| Crystal | System | Method | Shortest Pt-N distance to the leaving ligand in the reactant [Å] | Upper end of the range of Pt–N distances to the leaving ligand in the optimized reactant structure [Å] | Total Wiberg-Mayer bond order to the leaving ligand | Bader fragment charge of the leaving ligand before dissociation [e] | Bond snapping energy (electronic, unrelaxed fragments) [kJ mol⁻¹] |
|---|---|---|---|---|---|---|---|
| the gas-phase reaction Pt(guan)2 → Pt(guan) + guan | guan: N,N'-diisopropyl-2-dimethylamidoguanidinato | PBE0-D3(BJ) | 2.053 | 2.070 | 0.91 | -0.35 | 564 |